Computed values

atomic Cl overlayer on the Si-Ti co-terminated (0001) face of Ti₅Si₃, in-plane cell area 1.44 nm²; r²SCAN+rVV10//rev-vdW-DF2 (remark: not checked against measurements; the surface itself rearranges; run without spin, with rev-vdW-DF2's change with spin added; the program warned about an electronic state); mean formation energy per adsorbate (9.7 per nm², against Cl2(g)): -2.25 eV
the gas-phase dissociative electron attachment e⁻ + SiF4 → SiF3⁻ + F; r²SCAN-D4//ωB97X-D3(BJ) (remark: not checked against measurements); thermochemical threshold energy at 0 K: 4.68 eV